First-principles data

When the complex formed by a substitutional Ti impurity at the In site and a substitutional C impurity at the O site in bixbyite indium(III) oxide (Ia-3) (charge +1, C1 symmetry, local vibrational mode: the 2nd highest of 2) is calculated with RPBE at r2SCAN's lattice (remark: its lab check passed, but had no case like this), the ν$_{harm}$ is 681 cm-1.
We ran r2SCAN+rVV10 on the band of the C-C stretch of CH bonded to two C and Hf (mixed with the bend of CH bonded to two C and Hf; C-C stretch of CH3 bonded to C; the highest in wavenumber of 3 such; 2 modes per cell) at the reacting site after the step O-H* + Hf(MeCp)2Me(OMe) → O-Hf(MeCp)2(OMe)* + CH4 on α-cristobalite SiO$_2$(101) surface with 4.9 single silanol groups per nm² (1.6 nm² cell) (remark: such values missed their lab check in r2SCAN+rVV10; the product may have lower forms) and found that its intensity-weighted mean harmonic frequency is 1526 cm-1 and its vibrational wavenumber in the harmonic approximation with hydrogen exchanged for deuterium is 1485 cm-1.
We ran rev-vdW-DF2 on the band of the scissor of AsH2 bonded to Ge (one mode per cell) at the reacting site after the step AsH3(g) → AsH2* + H* (at the two atoms of one dimer (bare Ge and bare Ge)) on clean Si(001)-2×1, with its top two layers of Ge (2.4 nm² cell) (remark: the product may have lower forms) and found that its ν̃_harm is 939 cm-1.
We ran rev-vdW-DF2 on the band of the rock of CH3 bonded to C (mixed with the C-C stretch of CH3 bonded to C; 2 modes per cell) at the reacting site after the step N-H* + Ru(EtCp)(dmpd) → N-Ru(EtCp)* + Hdmpd (dmpd = 2,4-dimethylpentadienyl) on β-Si3N4(0001) with 6.0 NH2 and 6.0 NH per nm² (1.5 nm² cell) (remark: such values missed their lab check in r2SCAN+rVV10; the product may have lower forms) and found that its intensity-weighted mean harmonic frequency is 1044 cm-1.
We ran r2SCAN on the complex formed by a substitutional S impurity at the N site and a substitutional Fe impurity at the Ga site in wurtzite gallium nitride (P6$_3$mc) (charge 0, Cs symmetry, local vibrational mode: the highest of 3, mainly a stretch of Ga-S, in a phonon gap) (remark: its lab check passed, but had no case like this) and found that its ν$_{harm}$ is 417 cm-1 and its harmonic frequency with ³⁴S substituted for the defect's ³²S is 408 cm-1.
When the complex formed by a substitutional N impurity at the As site and a substitutional Mg impurity at the Ga site in zinc-blende gallium arsenide (F-43m) (charge -1, C3v symmetry, local vibrational mode: the 2nd highest of 3, mainly a stretch of Mg-N) is calculated with PBEsol at r2SCAN's lattice, the harmonic vibrational frequency (64-site supercell, single k-point) is 483 cm-1.
We ran RPBE at r2SCAN's lattice on the complex formed by a substitutional N impurity at the O site and a substitutional N impurity at the O site in rutile germania (P4$_2$/mnm) (charge +2, C1 symmetry, local vibrational mode: the only one found about its light atoms, mainly a stretch of N-N) (remark: its lab check passed, but had no case like this) and found that its ν$_{harm}$ is 1558 cm-1.
When the band of the Hf-O stretch of O bonded to Hf and three Mg (mixed with the Mg-O stretch of O bonded to Hf and three Mg; one mode per cell) at the reacting site after the step O-H* + Hf(NMe2)4 → O-Hf(NMe2)3* + HNMe2 on hydroxylated MgO(111), with 13.1 bridging OH per nm² (0.9 nm² cell) is calculated with PBEsol (remark: such values missed their lab check in r2SCAN+rVV10; the product may have lower forms), the ν̃_harm is 659 cm-1.
We ran r2SCAN on the complex formed by a substitutional Si impurity at the Hf site and a substitutional Sc impurity at the Hf site in ordered Hf$_{0.5}$Zr$_{0.5}$O$_2$ (Pc) (polar orthorhombic phase, Hf and Zr in alternate (001) planes, charge -1, C1 symmetry, local vibrational mode: the highest of 3, mainly a stretch of O-Si) (remark: its lab check passed, but had no case like this; the structure may be metastable in r2SCAN) and found that its ν$_{harm}$ is 885 cm-1, its harmonic vibrational frequency with silicon-30 substituted for the defect's silicon-28 atom is 881 cm-1 and its harmonic vibrational frequency with ¹⁸O substituted for ¹⁶O at an O site 1.67 Å from the defect Si atom is 855 cm-1.
When the band of the N-H stretch of weakly hydrogen-bonded NH bonded to three Al (the lower in wavenumber of 2 such; one mode per cell) at the reacting site after the step O-H* + MoO2Cl2 → O-MoO2Cl* + HCl on AlN(10-10) with all Al on-top sites singly occupied by OH and all N on-top sites by H (0.9 nm² cell) is calculated with PBEsol (remark: the product may have lower forms), the ν̃_harm is 3227 cm-1.
We ran r2SCAN+rVV10 on the band of the antisymmetric C-H stretch of CH3 bonded to N (the higher in wavenumber of 2 such; one mode per cell) at the reacting site after the step SiMe3(NMe2) → SiMe3* + NMe2* on m-ZrO$_2$(-111) surface without adsorbates (1.3 nm² cell) (remark: such values missed their lab check in r2SCAN+rVV10; the product may have lower forms) and found that its ν̃_harm is 3067 cm-1, its Morse estimate of the anharmonic vibrational wave number is 2935 cm-1 and its vibrational wavenumber in the harmonic approximation with hydrogen exchanged for deuterium is 2273 cm-1.
When the complex formed by a substitutional Si impurity at the Al site and a substitutional C impurity at the As site in B3 aluminum arsenide (charge 0, C3v symmetry, local vibrational mode: the 3rd highest of 5 found about its light atoms, mostly of atoms other than the defect's Si and C, 2-fold degenerate, in a phonon gap) is calculated with PBEsol at r2SCAN's lattice (remark: its lab check passed, but had no case like this; further local modes may be missing), the harmonic vibrational frequency (64-site supercell, single k-point) is 284 cm-1.
We ran PBEsol on the band of the torsion of CH3 bonded to C (2 modes per cell) at the reacting site before the step O-H* + O-SiH2(NHtBu)* → (O)2SiH2* + tBuNH2 (earlier: SiH2(NHtBu)2 binds at O-H and loses NHtBu as tBuNH2) on amorphous InGaZnO$_4$ surface with 6.9 OH groups per nm² (1.2 nm² cell) (remark: such values missed their lab check in r2SCAN+rVV10; one small patch, and a learned potential made the glass) and found that its intensity-weighted mean harmonic frequency is 270 cm-1.
When the band of the bend of OH bonded to two Hf (the 4th highest in wavenumber of 6 such; one mode per cell) at the reacting site after the step O-H* + TaCl5 → O-TaCl4* + HCl on hydroxylated monoclinic HfO2(-111), with 2.3 terminal OH and 2.3 bridging OH per nm² (1.3 nm² cell) is calculated with PBEsol (remark: such values missed their lab check in r2SCAN+rVV10; the product may have lower forms), the ν̃_harm is 888 cm-1.
When the complex formed by an interstitial H atom and a substitutional Mo impurity at the W site in 2H-tungsten diselenide (2H polytype, at the measured lattice, charge +1, Cs symmetry, local vibrational mode: the 2nd highest of 3 found about its light atoms) is calculated with r2SCAN, the ν$_{harm}$ is 1346 cm-1 and the harmonic vibrational frequency of the deuterated defect (H → D) is 954 cm-1.
We ran rev-vdW-DF2 on the band of the symmetric C-H stretch of CH3 bonded to Pt (one mode per cell) at the reacting site after the step Pt(MeCp)Me3 → Pt(MeCp)Me2* + Me* on Mo(110) with no preadsorbed species (1.1 nm² cell) (remark: such values missed their lab check in r2SCAN+rVV10; other bonds also changed, which the equation doesn't show; the product may have lower forms) and found that its ν̃_harm is 2916 cm-1.